[harmonic transition-state theory on RPBE//rev-vdW-DF2] reaction Ru(Me-amd)2(CO)2* + H* → Ru(Me-amd)(CO)2* + HMe-amd* on Ru(10-11), HMe-amd: N,N'-dimethylacetamidine, Me-amd: N,N'-dimethylacetamidinate (remark: the saddle is only one stage's, and another may be higher; DFT didn't follow the whole path): log10(kf/s⁻¹) at 200 °C, per site at unit coverages = -1.6, log10(kf/s⁻¹) at 300 °C, per site at unit coverages = 1.1, log10(kf/s⁻¹) at 400 °C, per site at unit coverages = 3.0, log10 of the reverse rate constant in s⁻¹ at 300 °C, per site at unit coverages = -7.4